First-principles data

Q: What does RPBE-D3//r2SCAN+rVV10 give for SiH4 adsorbed on Si(111), with one H on each top Si atom (coverage 0.87 per nm², intact) (remark: not checked against measurements)?
A: The adsorption energy E$_{ads}$ (negative = exothermic) is -0.14 eV.

Task: estimate the DFT-r2SCAN result for a complex of Si-site Ge and O-site C (GeSi–CO) in α-quartz SiO$_2$ [No. 154] (q = -1, point group C1).
Answer: C–Si bond length at the defect 1.767 Å and total magnetic moment (spin contribution) 1 μB

Task: estimate the r2SCAN+rVV10 result for the etch step (*N)2SiF2 + HF(g) + iPrOH(g) → (*N)SiF3 + *NH + CH3(CH(CH3)(OH))(g) (HF breaking the Si-N back bond, with iPrOH as the proton's relay; once the site has reacted with 1 HF; the site also has a dative bond to *NH2) on NH$_2$/NH-terminated β-Si$_3$N$_4$(0001) (6.0 NH$_2$/nm², 6.0 NH/nm²) (1.50 nm² surface cell).
Answer: Δμ per cell along the outward normal (final minus initial surface, any gaseous product removed) 0.05 e Å

Q: What does CCSD(T)//ωB97X-D3(BJ) give for the loss of PH$_3$ from CuCl(PH$_3$) to give CuCl in the gas phase (remark: not checked against measurements)?
A: The 0 K bond dissociation energy is 1.85 eV.

Q: What does ωB97M-V/SMD//B3LYP-D4 give for Si–H bond oxidation in SiH$_3$-H by aqueous H$_2$O$_2$ (microsolvated by 3 additional waters, 1 mol/L etchant, concerted oxidation) (remark: this method missed its lab check)?
A: The ΔE‡_elec(gas) contribution to ΔG‡ (25 °C) is 79.5 kJ/mol, the continuum solvation contribution to the Gibbs energy of activation at 25 °C is 23.3 kJ/mol, the zero-point energy contribution to the Gibbs free energy of activation at 25 °C is 0.1 kJ/mol, the thermal correction to ΔH‡ at 25 °C (ZPE not included) is -0.9 kJ/mol and the contribution of the entropy of activation to ΔG‡ at 25 °C (−TΔS‡) is 39.4 kJ/mol.

Task: estimate the DFT-HSE06 result for an O vacancy near the interface of amorphous SiO2 on amorphous InGaZnO4 (model 2) (1.2 Å into the amorphous InGaZnO4 from interface 1, at a site bonded to 1 In + 2 Zn, Fermi level at the VBM of amorphous InGaZnO4, against O2 molecules) (remark: one site in one model; not checked against measurements).
Answer: defect formation energy in charge state +1 1.51 eV and defect formation energy in charge state 0 3.64 eV

Q: What does transition-state theory on optB88-vdW//r2SCAN+rVV10 give for bis(tert-butylimido)bis(dimethylamido)molybdenum adsorbed on a full inhibitor layer of aniline (bound by aniline → C6H6N* + ½ H2; 2.6 per nm²), less one molecule per cell, on bare Mo(110) (1.54 nm² cell, gas at 10 Pa) (remark: not checked against measurements; with estimated vibrations)?
A: The log10 of the equilibrium site occupancy (fraction of sites) by the intact molecule at 250 °C, neglecting reactions is -5.0.

Task: estimate the DFT-r2SCAN result for a Zn atom (bonded to 4 O; to 5 O without the defect; 3.88 Å from the defect) at an O vacancy (charge +2; the missing O was bonded to 1 In, 1 Ga and 1 Zn; nearest metals In at 2.2 Å, Ga at 2.4 Å, Zn at 2.7 Å, Zn at 2.8 Å and In at 3.2 Å) in InGaZnO$_4$ in the amorphous state (remark: such values missed their lab check; a learned potential made the glass).
Answer: ⁶⁷Zn NMR quadrupolar coupling parameter C_Q 31.6 MHz and electric field gradient asymmetry parameter 0.36

Q: What does DFT-r2SCAN give for the N primary knock-on atom (PKA) in AlN [No. 186] (one trajectory in a 192-atom wurtzite supercell at 0 K, primary knock-on atom bound to 4 Al and given 74 eV of kinetic energy, impulse approx. 3° from [0001] and 69° from aiming at a bonded neighbour, launch line offset 0.2 Å from the Al atom 3.1 Å ahead) (remark: not checked against measurements)?
A: The maximum potential energy along the trajectory relative to the perfect crystal is 54.25 eV.

Q: What does RPBE + dilute-defect thermodynamics give for a Mo antisite on the Si site (MoSi) in MoSi$_2$ [No. 139] (remark: not checked against measurements; it's magnetic in only some functionals)?
A: The effective E$_f$ of the defect in stoichiometric material at low T is 4.78 eV.

Q: What does DFT-r2SCAN give for Ta_Ti substitutional defect in amorphous Ti$_{42}$Si$_8$N$_{50}$ (mean of the per-site values) (remark: a learned potential made the glass)?
A: The q$_{Bader}$(Ta) is 1.94 e, the V$_{Bader}$(Ta) is 12.4 Å³, the magnetic moment of Ta is 0.0 μB and the nearest-neighbor distance of Ta is 2.04 Å.

Task: estimate the RPBE//rev-vdW-DF2 result for CH3CCC(CH3)O adsorbed on Co/Si-terminated CoSi2(110) (remark: the same calculation in rev-vdW-DF2 missed its lab check on binding energies).
Answer: adsorption Gibbs free energy ΔG$_{ads}$(T, p) at T = 200 °C and p = 10 Pa, harmonic approximation -0.20 eV, adsorption Gibbs free energy ΔG$_{ads}$(T, p) at T = 300 °C and p = 10 Pa, harmonic approximation 0.13 eV and adsorption Gibbs free energy ΔG$_{ads}$(T, p) at T = 400 °C and p = 10 Pa, harmonic approximation 0.45 eV

Task: estimate the r2SCAN+rVV10 result for a C atom (bonded to 3 H and S) of intact adsorbed MeSO3H on bare Ru(0001) slab (areal coverage of 0.99 per square nanometer) (remark: at best metastable, as a reacted form is lower).
Answer: carbon–hydrogen bond length 1.09 Å, carbon–sulfur bond length 1.75 Å and z − z(top heavy atom of the adsorbate-free surface) 4.6 Å

Q: What does r2SCAN+rVV10//rev-vdW-DF2 give for the loss of one H atom from adsorbed CH$_2$CH to the Co(0001) surface, leaving CH$_2$C* and H* (remark: the same calculation in rev-vdW-DF2 missed its lab check)?
A: The activation barrier relative to the adsorbed reactant is 0.42 eV.

Task: estimate the DFT-r2SCAN result for a vacancy of Ga in β-Ga2O3 [C2/m] (charge -3, on the Ga site with 4 O at 1.84 to 1.87 Å, atom: Ga with 6 O at 1.94 to 2.01 Å, part of the defect).
Answer: net Bader charge on Ga in the ground state 1.97 e

Task: estimate the HSE06 on r2SCAN+rVV10 geometries result for layered hexagonal (held flat) Al0.67Sc0.33N with B on 8.33% of the cation sites (stress-free, one quasi-random Al28Sc16B4N48 cell) (remark: this method missed its lab check).
Answer: calculated VBM–CBM gap (counting any defect levels) 2.72 eV

Task: estimate the DD-PBE0 result for self-trapped holes (a peroxide at charge +2) in amorphous In-Ga-Zn oxide (In:Ga:Zn = 2:3:1) (on atoms within a few Å of an O site at the top of the valence band, originally bonded to Ga at 1.79 Å, In at 2.06 Å, Fermi level at the conduction band minimum, against the perfect film) (remark: a learned potential made the glass; not checked against measurements, and a related check on crystals missed; a single hole may be bound too weakly; one site in one model; includes a lasting rearrangement of the glass).
Answer: formation energy in charge state +1 2.35 eV

Q: What does r2SCAN+rVV10//rev-vdW-DF2 give for the loss of one H atom from adsorbed CH$_3$C(CH$_3$)N to the Al/Ni-terminated NiAl(110) surface, leaving CH$_3$C(CH$_2$)N* and H* (remark: not checked against measurements)?
A: The energy of reaction with all species adsorbed separately is 0.25 eV.

Task: estimate the transition-state theory on r2SCAN+rVV10 result for bis(dimethylamino)dimethylsilane adsorbed on amorphous Ta$_2$O$_5$ with 4.7×10¹⁴ OH/cm² (lateral cell area 1.27 nm², under 10 Pa of gas) (remark: not checked against measurements; one patch of a glass that a learned potential made; the slab has a lower form).
Answer: log10 of the equilibrium site occupancy (fraction of sites) by the intact molecule at 250 °C, neglecting reactions -3.0

Q: What does DD-RSH-CAM give for Br on O's site in HfZrO4 [P-1] (an ordered alloy, on the 2i site with 1 Hf + 2 Zr + 1 O neighbours at a mean 2.20 Å) (remark: a lower state may be missing; this method missed its lab check on levels)?
A: The photoluminescence linewidth at 300 K for recombination of a valence-band hole with the defect in charge state 0 is 0.62 eV.

Task: estimate the DFT (LDA) result for wurtzite-phase Al$_{0.75}$Sc$_{0.25}$N in which 2.08% vacancies on the cation sublattice are compensated by 2.08% vacancies on the nitrogen sublattice (cell and ions relaxed to zero stress, single Al$_{35}$Sc$_{12}$N$_{47}$ SQS cell).
Answer: basal-plane static dielectric constant at fixed strain 9.56 and static dielectric tensor component ε$_{33}$ at fixed strain 13.86

Q: What does rev-vdW-DF2 give for CF$_3$ adsorbed on the Rh(111) surface precovered with 4.0 × 10^14 CO/cm² (surface cell area 1.01 nm²)?
A: The closest C(ads)–Rh(surf) contact is 2.04 Å and the F–C bond distance in the adsorbate is 1.37 Å.

Task: estimate the r2SCAN+rVV10 result for the etch step *Hf + *OH + HBr(g) → *Hf-Br + H2O(g) (HBr turning OH into H2O; once the site has reacted with 1 HBr) on bare monoclinic HfO2(-111) (1.31 nm² cell) (remark: not checked against measurements; other bonds change too).
Answer: reaction energy ΔE = E(separated products) − E(separated reactants) -0.18 eV and E$_{des}$(product) 0.73 eV

Task: estimate the rev-vdW-DF2//r2SCAN+rVV10 result for the reaction 1/2 Cl2(g) → Cl(surface) on clean Al(100) surface after uptake of 3.1 Cl atoms/nm² (1.27 nm² surface cell) (remark: r2SCAN+rVV10 missed its lab check; a rebuilt layer, which a real surface needn't reach).
Answer: mean ΔE$_{rxn}$ from zero up to this coverage -2.21 eV and average reaction energy from 0.8 per nm² to this coverage -2.26 eV

Q: What does CCSD(T)//ωB97X-D3(BJ) give for the B⁻ + O channel of DEA to gaseous BO (remark: not checked against measurements)?
A: The 0 K thermochemical limit for the reaction is 7.94 eV.

Task: estimate the HSE06 on r2SCAN geometries result for an Rh atom inserted into amorphous HfO$_2$ (+1 charge state, average over supercells) (remark: not checked against measurements; a learned potential made the glass; an electronic state is unsure; a lower path may be missing).
Answer: barrier for 10 Å migration out of its deepest site 3.33 eV

Q: What does ωB97M-V//ωB97X-D3(BJ) give for H⁺ elimination from AlH(AsH$_3$)⁺ in vacuum to yield Al(AsH$_3$) (remark: not checked against measurements)?
A: The reaction energy for dissociation at 0 K is 9.44 eV.

Task: estimate the B2GP-PLYP-D3(BJ)//ωB97X-D3(BJ) result for the gas-phase dissociative ionization e⁻ + W(vinyl)Cl5 → WCl5 + C2H3⁺ + 2 e⁻ (remark: not checked against measurements).
Answer: 0 K thermochemical limit for the reaction 10.19 eV

Q: What does transition-state theory on rev-vdW-DF2//r2SCAN+rVV10 give for the reaction Hf(NMe2)4 → C8H23HfN4* + H* (by C-H scission; Hf(NMe2)4 = tetrakis(dimethylamido)hafnium) at a full inhibitor layer of thiophene (bound by thiophene → C4H3S* + ½ H2; 4.7 per nm²), less one molecule per cell, on Cu(111) (clean surface) (lateral cell area 1.48 nm², under 10 Pa of gas) (remark: not checked against measurements; with estimated vibrations)?
A: The Arrhenius activation energy for reaction from the adsorbed state (250 °C) is 1.23 eV, the log10 of the surface reaction rate constant relative to the adsorbed state, k in s⁻¹, T = 250 °C is -1.9 and the log10 of the reaction probability at 250 °C is -15.4.

Q: What does ωB97M-V//ωB97X-D3(BJ) give for the CoCl(OH$_2$) + Cl⁺ + 2e⁻ channel in the electron ionization of gas-phase CoCl$_2$(OH$_2$) (remark: not checked against measurements)?
A: The 0 K thermochemical limit for the reaction is 16.74 eV.

Q: What does HSE06 on r2SCAN+rVV10 geometries give for Ca+Ti co-substituted rocksalt AlN (cation-site fractions: 25% Ca, 25% Ti) (cell and ions relaxed to zero stress, single Al$_{24}$Ca$_{12}$Ti$_{12}$N$_{48}$ SQS cell) (remark: not checked against measurements)?
A: The VBO vs. wurtzite phase, anion-site alignment is -0.01 eV and the conduction band minimum relative to that of the wurtzite phase, anion-aligned is -0.32 eV.

Task: estimate the RPBE + dilute-defect thermodynamics result for Ni2Si [Pnma] (0.2 at.% excess Ni) (remark: the same calculation in r2SCAN missed its lab check on diffusion in compounds).
Answer: sum of effective vacancy formation and migration energies for Ni vacancy diffusion along b at 300 °C 1.88 eV, sum of effective vacancy formation and migration energies for Si vacancy diffusion along b at 300 °C 2.16 eV, total effective activation energy Q$_b$ for diffusion parallel to the b axis by the Ni antisite/vacancy defect pair at 300 °C, sum of formation and migration terms 1.35 eV, total effective activation energy Q$_b$ for diffusion parallel to the b axis by the Si antisite/vacancy defect pair at 300 °C, sum of formation and migration terms 4.99 eV, effective activation energy for diffusion via Ni interstitials along the b axis at 300 °C (formation + migration) 2.97 eV and effective activation energy for diffusion via Si interstitials along the b axis at 300 °C (formation + migration) 5.06 eV